With DFT-LDA, we obtain for a film with its surfaces parallel to the (001) planes of CrRaS2 (about 9 Å thick (on the ordered crystal's own axes)) a net magnetic moment of 1.0 μB/atom.
With HSE06 hybrid DFT, we obtain for a (10-10) film of Ca3MnGa3Ge2 (about 12 Å thick (on the ordered crystal's own axes), with Mg for the outermost Ca) a net magnetic moment of 0.4 μB/atom.
Calculations on the (010) face of Al5Co6Nb (Cmmm) (6.1 Å film) with r2SCAN meta-GGA (remark: doubtful) yield a net magnetic moment of 0.3 μB/atom.
Calculations on the (100) face of NiPt3 (I4/mmm) (5.7 Å film) with r2SCAN meta-GGA yield a net magnetic moment of 0.5 μB/atom.